Calculated properties

## C15 YIr2 in Fd-3m
r2SCAN meta-GGA results
reflectance at 450 nm: 67 %
reflectance at 550 nm: 64 %
reflectance at 633 nm: 67 %
reflectance at 650 nm: 67 %

## Sc₆PtAs₂ in P-62m, #189
r2SCAN meta-GGA results
reflectance at 450 nm: 34 %
reflectance at 550 nm: 37 %
reflectance at 633 nm: 51 %
reflectance at 650 nm: 52 %